DFT results

Within PBEsol, SnSi2O6 (space group C2) is found to have a calculated Eg of 3.32 eV.

Within r2SCAN, LaNiGe (space group P6_3/mmc, No. 194) is found to have a calculated Eg of 0.00 eV.

Within WC, CsBe4As3 (space group P4/mmm) is found to have a calculated Eg of 0.44 eV.

Au2GaTe3 (space group Cc) was studied in N12, where its calculated Eg equals 0.00 eV.

Zr3Pd5 (space group P4/mmm) (+1.5% uniaxial strain along [110]) was studied in r2SCAN, where its calculated Eg equals 0.00 eV.

Within r2SCAN, Hf2FeSi (space group Cmcm, No. 63) is found to have a calculated Eg of 0.00 eV.

Ba2CuP2 (space group Cmc2_1, No. 36) (shear strain of +1.5% between the [100] and [001] directions) was studied in HSE06, where its calculated Eg equals 0.00 eV.

Within HSE06, La2Cu3AlSn4 (space group P-4m2) is found to have a calculated Eg of 0.00 eV.

Within r2SCAN+rVV10, NiAg2Sn4 (space group C2/m) is found to have a calculated Eg of 0.00 eV.

Within HSE06+D3(BJ), BiAs5S2Te7 (space group Cm, No. 8) is found to have a calculated Eg of 0.58 eV.

Within r2SCAN+D3(BJ)-ATM, C22H18N4O6S2 (space group P2_1/c, No. 14) (under uniaxial strain of +1% in the [100] direction) is found to have a calculated Eg of 1.57 eV.

Within HSE12s, BeNaAgSiSe4 (space group I-4, No. 82) (I-4 atomic arrangement with 33% mixed pairs) is found to have a calculated Eg of 1.70 eV.

Within PBEsol+DMFT, DyRu2Si2 (space group I4/mmm, No. 139) (remark: 4f levels left out) is found to have a calculated Eg of 0.00 eV.

Within GW (G0W0@r2SCAN), In6AlAs7 (space group R3m, No. 160) is found to have a calculated Eg of 0.60 eV.

tin ditelluride (SnTe2) (space group P-6m2, No. 187) was studied in HSEsol, where its calculated Eg equals 0.00 eV.

Within r2SCAN, LiMnAu4Zn2 (space group P4/mmm) (remark: not the ground state) is found to have a calculated Eg of 0.00 eV.

Within PBEsol+DMFT, CrFe (space group Pmma, No. 51) is found to have a calculated Eg of 0.00 eV.

Zr3PdNiCuAl3 (space group P-6, No. 174) (-0.75% (11-20) biaxial strain) was studied in PBEsol, where its calculated Eg equals 0.00 eV.

ZrSn2O6 (space group P-31m, No. 162) was studied in evGW0@PBEsol, where its calculated Eg equals 5.05 eV.

Within HSE06, Pb4SSe3 (space group Cmmm) is found to have a calculated Eg of 0.77 eV.

Within optB88-vdW, Sn2InTe4 (space group P2/m, No. 10) is found to have a calculated Eg of 0.00 eV.

Ag2SiTe3 (space group Imm2) (+1.5% uniaxial strain along [100], other dimensions held) was studied in HSE06, where its calculated Eg equals 0.00 eV.

TaSnSe4 (space group P-3m1, No. 164) was studied in r2SCAN+D3(BJ), where its calculated Eg equals 0.00 eV.

Ru2Co2Ag (space group I4mm, No. 107) was studied in PBEsol+DMFT, where its calculated Eg equals 0.00 eV.